Simulation summary

YSc2AlN4 (P2/m, no. 10) by HSE03 (remark: doubtful: it includes the strain energy of another functional's geometry) → mixing energy relative to YSc3N4 and YAl3N4 in the Cmmm structure 81.18 meV/atom